DFT results

## wurtzite gallium nitride, Ni_{i}, charge +1, spin 1/2, about Cs symmetry, nucleus: Ga with 4 N at 1.90 to 2.04 Å and 1 Ni at 2.38 Å, 2.38 Å from the atom with the most spin
PBEsol on HSE06 geometries results
remark: the sign means little, as η is near 1
⁶⁹Ga quadrupolar coupling constant CQ: 28.4 MHz